Calculated properties

crystal	symmetry	system	method	remark	result
calcium metagermanate perovskite	Pnma	-	HSE06	-	calculated largest spacing between adjacent energy levels near the Fermi level 3.888 eV; calculated energy separation between the highest filled and lowest empty states 3.888 eV
triclinic InSe3	P1	Bi replacing Se (BiSe) (site 6 of 6), 4.17% Bi	r2SCAN+rVV10	-	calculated largest spacing between adjacent energy levels near the Fermi level 0.721 eV; calculated energy separation between the highest filled and lowest empty states 0.000 eV
L12 TiRh3	-	Cu replacing Rh (CuRh), 8.33% Cu	r2SCAN	-	a-axis length 3.811 angstrom; mean dopant–neighbour distance over the 12 closest atoms 2.690 angstrom; volumetric strain based on volume per atom -0.783 %
tetragonal CeSi2 (cerium disilicide)	I41/amd	(110)-oriented surface, 7.1 Å film	PBEsol	-	work function φ 3.73 eV
triclinic In3Al3P4Sb2	P1	neutral missing P atom (VP) (site 3 of 4), 48-atom cell, from the pure elements	r2SCAN	doubtful	formation energy 3.26 eV
orthorhombic Zr5Si2As	Fmmm	neutral Si interstitial (Si_i), 32-atom cell	r2SCAN	-	largest atomic shift in the host crystal 0.906 angstrom
Fr2MgF4	I4/mmm	(100) surface, 4.2 Å film	HSE06	-	calculated direct gap Eg,dir 6.661 eV
trigonal Ni2AuCuSn4	P-3m1	-	PBEsol	-	B0 112 GPa
orthorhombic BaPb5HfO8	Immm	-	WC	doubtful: it includes the strain energy of another functional's geometry	enthalpy of formation -1.76 eV/atom
MgW4Ir5	P4/mmm	-	OFR2	doubtful: it includes the strain energy of another functional's geometry	enthalpy of formation -0.31 eV/atom
Pt2Ni5Ga2	C2/m	(110) surface, 6.8 Å film	PBEsol	-	calculated energy gap 0.00 eV
rhombohedral IrNiGe2Si2	R-3m	As replacing Ge (AsGe), 1 in 8	TM	-	N(E) within ~0.4 eV of EF 0.298 states/eV per atom